Crystal	Symmetry	System	Method	Theoretical smallest direct gap [eV]
Pb2LaTaO6	R-3	with the lattice vectors of Ba2LaTaO6	HSE06@PBE	4.186
CdSnGa4O8	F-43m	-	HSE06@PBE	2.310
Tl6AsSbO6	Cm	P = 3 GPa	r2SCAN+rVV10	1.417
Bi2Sb4Te9	P-3m1	-4.5% biaxial strain parallel to (0001)	DFT-HSE06	0.718
ScAlN2	R-3m	P = 12 GPa	WC	2.459
Sr2TiSnO6	P4/mmm	-	DFT-r2SCAN	2.718
YInAl2O6	R32	-3% biaxial strain parallel to (0001)	PW91	2.678
Al2AsNO8	P222	-	PBE+D3	2.764